polar orthorhombic (Pca21) Hf0.5Zr0.5O2 with Ca on 6.25% of the cation sites and compensating vacancies on 3.12% of the O sites, stress-free, one quasi-random Hf15Zr15Ca2O62 cell, uniform polarization reversal through the tetragonal structure / r2SCAN+rVV10 (remark: the tetragonal structure is distorted) / volume per cation site (at the transition state) 33.79 Å³ / calculated band gap (at the transition state) 4.18 eV
Al₀.₆₇Sc₀.₃₃N (wurtzite), B content 8.33% of cation sites, stress-free, one quasi-random Al28Sc16B4N48 cell, uniform polarization reversal through the layered hexagonal structure / r2SCAN+rVV10 / volume per cation site (at the transition state) 21.56 Å³ / c/a ratio (at the transition state) 1.322 / calculated band gap (at the transition state) 1.98 eV
Y/Nb co-substituted Pca2₁ HfO₂ (Y on 3.12% of cation sites, Nb on 3.12% of cation sites), stress-free, one quasi-random Hf30YNbO64 cell, uniform polarization reversal with the polar and spacer layers swapping roles / r2SCAN+rVV10 (remark: another path to the same state is lower) / volume per cation site (at the transition state) 35.32 Å³ / calculated band gap (at the transition state) 3.98 eV
tetragonal (P42/nmc) HfO2 with La on 12.5% of the cation sites and Mo on 6.25% of the cation sites, stress-free, one quasi-random Hf26La4Mo2O64 cell / r2SCAN+rVV10 (remark: the tetragonal cell is distorted, and is tetragonal only on average) / volume per cation site 34.96 Å³
zinc-blende Al₀.₆₇Sc₀.₃₃N co-doped with 2.08% Ti on the cation sublattice and 2.08% C on the anion sublattice, stress-free, one quasi-random Al31Sc16TiCN47 cell / r2SCAN+rVV10 / volume per cation site 23.39 Å³
HfO₂:Ti (Pca2₁, Ti on 6.25% of cation sites), (111) film at +3% biaxial strain, one quasi-random Hf30Ti2O64 cell / r2SCAN+rVV10 / volume per cation site 34.05 Å³ / mean polar displacement of the anions from their fluorite sites 0.216 Å / mean in-plane stress (positive if tensile) 7.4 GPa
Hf₀.₅Zr₀.₅O₂:Ge (Pca2₁, Ge on 6.25% of cation sites), clamped to the polar phase's (111) plane at +2% biaxial strain, in its own lowest orientation, one quasi-random Hf15Zr15Ge2O64 cell / r2SCAN+rVV10 / volume per cation site 34.12 Å³ / mean in-plane stress (positive if tensile) 4.8 GPa
antipolar orthorhombic (Pbca) ZrO2 with Ca on 3.12% of the cation sites and compensating vacancies on 1.56% of the O sites, stress-free, one quasi-random Zr31CaO63 cell / r2SCAN+rVV10 / volume per cation site 33.84 Å³
AlN (wurtzite), Sc content 27.1% of cation sites, (0001) film at -1% biaxial strain, one quasi-random Al35Sc13N48 cell / r2SCAN+rVV10 / volume per cation site 22.38 Å³ / c/a ratio 1.583 / mean internal parameter u 0.3864 / mean in-plane stress (positive if tensile) -3.5 GPa
wurtzite Al0.75Sc0.25N with B on 4.17% of the cation sites, stress-free, one quasi-random Al34Sc12B2N48 cell, uniform polarization reversal through the layered hexagonal structure / r2SCAN+rVV10 / volume per cation site (at the transition state) 20.96 Å³ / c/a ratio (at the transition state) 1.289 / calculated band gap (at the transition state) 1.97 eV
antipolar Pbca phase of ZrO₂ with 6.25% Ti substitution on the cation sublattice, clamped to the polar phase's (111) plane at -3% biaxial strain, in its own lowest orientation, one quasi-random Zr30Ti2O64 cell / r2SCAN+rVV10 / volume per cation site 32.27 Å³ / mean in-plane stress (positive if tensile) -11.8 GPa
Ca/Ge co-substituted wurtzite GaN with cation-site fractions of 8.33% Ca and 8.33% Ge, stress-free, one quasi-random Ga40Ca4Ge4N48 cell / r2SCAN+rVV10 / volume per cation site 23.47 Å³ / c/a ratio 1.626 / mean internal parameter u 0.3773
Zn/V co-substituted wurtzite AlN with cation-site fractions of 33.3% Zn and 16.7% V, stress-free, one quasi-random Al24Zn16V8N48 cell / r2SCAN+rVV10 / volume per cation site 21.96 Å³ / c/a ratio 1.599 / mean internal parameter u 0.3812
wz-AlN containing compensating V_cation (2.08% of cation sites) and V_N (2.08% of N sites), stress-free, Al47N47 cell / r2SCAN+rVV10 / volume per cation site 20.92 Å³ / c/a ratio 1.598 / mean internal parameter u 0.3880
Ca/Si co-substituted wurtzite GaN with cation-site fractions of 4.17% Ca and 4.17% Si, stress-free, one quasi-random Ga44Ca2Si2N48 cell, lowest unconstrained path found for polarization reversal in 48 formula units / r2SCAN+rVV10 / volume per cation site (at the transition state) 23.41 Å³ / c/a ratio (at the transition state) 1.650 / calculated band gap (at the transition state) 2.19 eV
AlN (wurtzite), La content 8.33% of cation sites, (0001) film at 0% biaxial strain, one quasi-random Al44La4N48 cell / r2SCAN+rVV10 / volume per cation site 22.21 Å³ / c/a ratio 1.596 / mean internal parameter u 0.3828 / mean in-plane stress (positive if tensile) 0.0 GPa
zinc and hafnium co-doped zinc blende GaN, 16.7 at.% Zn and 16.7 at.% Hf on the cation sublattice, stress-free, one quasi-random Ga32Zn8Hf8N48 cell / r2SCAN+rVV10 / volume per cation site 23.98 Å³
antipolar ZrO₂ (orthorhombic, Pbca, No. 61) with cation-site occupancies of 6.25% Y and 6.25% Ga and a compensating O-site vacancy fraction of 3.12%, stress-free, one quasi-random Zr28Y2Ga2O62 cell / r2SCAN+rVV10 / volume per cation site 33.70 Å³
B1-phase GaN with Zn occupying 12.5% and Zr occupying 12.5% of cation sites, stress-free, one quasi-random Ga36Zn6Zr6N48 cell / r2SCAN+rVV10 / volume per cation site 19.73 Å³
Mg/Zr co-substituted wurtzite AlN with cation-site fractions of 8.33% Mg and 8.33% Zr, (0001) film at +1% biaxial strain, one quasi-random Al40Mg4Zr4N48 cell / r2SCAN+rVV10 / volume per cation site 22.10 Å³ / c/a ratio 1.549 / mean internal parameter u 0.3901 / mean in-plane stress (positive if tensile) 3.9 GPa
B/Y co-substituted wurtzite AlN with cation-site fractions of 8.33% B and 8.33% Y, stress-free, one quasi-random Al40B4Y4N48 cell / r2SCAN+rVV10 / volume per cation site 21.10 Å³ / c/a ratio 1.577 / mean internal parameter u 0.3828
ZnO (wurtzite), Ca content 8.33% of cation sites, (0001) film at +2% biaxial strain, one quasi-random Zn44Ca4O48 cell / r2SCAN+rVV10 / volume per cation site 24.46 Å³ / c/a ratio 1.521 / mean internal parameter u 0.3964 / mean in-plane stress (positive if tensile) 3.6 GPa
Ta/N co-substituted tetragonal ZrO₂ of space group P42/nmc, with Ta on 3.12% of cation sites and N on 1.56% of anion sites, stress-free, one quasi-random Zr31TaO63N cell / r2SCAN+rVV10 / volume per cation site 33.57 Å³
zinc blende AlN with Be on 4.17% of the cation sites and O on 4.17% of the anion sites, stress-free, one quasi-random Al46Be2N46O2 cell / r2SCAN+rVV10 / volume per cation site 20.61 Å³
Sc/F co-substituted tetragonal ZrO₂ of space group P42/nmc, with Sc on 12.5% of cation sites and F on 6.25% of anion sites, stress-free, one quasi-random Zr28Sc4O60F4 cell / r2SCAN+rVV10 / volume per cation site 33.65 Å³
antipolar orthorhombic (Pbca) HfO2 with Ga on 12.5% of the cation sites and Nb on 12.5% of the cation sites, stress-free, one quasi-random Hf24Ga4Nb4O64 cell / r2SCAN+rVV10 / volume per cation site 32.02 Å³
Ga₀.₇₅Sc₀.₂₅N:La (2.08 cat%), layered hexagonal structure with the layers fixed flat, stress-free, one quasi-random Ga35Sc12LaN48 cell / r2SCAN+rVV10 / volume per cation site 23.47 Å³ / c/a ratio 1.336
antipolar orthorhombic (Pbca) ZrO2 with Ba on 3.12% of the cation sites and compensating vacancies on 1.56% of the O sites, clamped to the polar phase's (111) plane at +1% biaxial strain, in its own lowest orientation, one quasi-random Zr31BaO63 cell / r2SCAN+rVV10 / volume per cation site 34.58 Å³ / mean in-plane stress (positive if tensile) 4.4 GPa
ZrO₂:Si (Pca2₁, Si on 6.25% of cation sites), (001) film at -1% biaxial strain, one quasi-random Zr30Si2O64 cell / r2SCAN+rVV10 / volume per cation site 33.43 Å³ / mean polar displacement of the anions from their fluorite sites 0.226 Å / mean in-plane stress (positive if tensile) -4.1 GPa
polar orthorhombic (Pca21) HfO2 with Al on 6.25% of the cation sites and compensating vacancies on 1.56% of the O sites, (001) film at -2% biaxial strain, one quasi-random Hf30Al2O63 cell, uniform polarization reversal with the polar and spacer layers swapping roles / r2SCAN+rVV10 / volume per cation site (at the transition state) 31.94 Å³ / calculated band gap (at the transition state) 4.44 eV
wurtzite Al0.75Sc0.25N with Y on 16.7% of the cation sites, (0001) film at -3% biaxial strain, one quasi-random Al28Sc12Y8N48 cell, lowest unconstrained path found for polarization reversal in 48 formula units / r2SCAN+rVV10 / volume per cation site (at the transition state) 24.54 Å³ / c/a ratio (at the transition state) 1.650 / calculated band gap (at the transition state) 3.19 eV
tetragonal (P42/nmc) phase of Hf₀.₅Zr₀.₅O₂ doped with Ca on 3.12% of cation sites, with 1.56% of the O sites vacant for charge compensation, clamped to the polar phase's (001) plane at -1% biaxial strain, in its own lowest orientation, one quasi-random Zr16Hf15CaO63 cell / r2SCAN+rVV10 / volume per cation site 33.07 Å³ / mean in-plane stress (positive if tensile) -3.2 GPa